DFT results

r²SCAN gives an O atom (bonded to 3 Ga; 2.79 Å from the defect) at an O vacancy (charge +2; the missing O was bonded to 2 Ga; nearest metals Ga at 2.7 Å, Ga at 2.7 Å, Ga at 2.9 Å, Ga at 2.9 Å and Ga at 3.4 Å) in amorphous In-Ga-O with In:Ga = 1:5 (remark: such values missed their lab check; a learned potential made the glass; includes a lasting rearrangement of the glass) a quadrupole coupling C_Q of ¹⁷O of 5.90 MHz and a field-gradient asymmetry η of 0.53.